Calculations on InGaAlAs3 (Cm) with r2SCAN yield a mean electron mass of 0.07 electron masses. With GLLB-SC, we obtain for NaAgCl₂ (P3̄m1) (-2.25% (0001) biaxial strain) a mean electron mass of 0.47 electron masses. With LDA, we obtain for PbTiO₄ (Cmmm) a mean electron mass of 0.29 electron masses. Calculations on MoSeTe (P6̄m2) with PBE+D3(BJ) (remark: doubtful) yield a mean electron mass of 0.48 electron masses.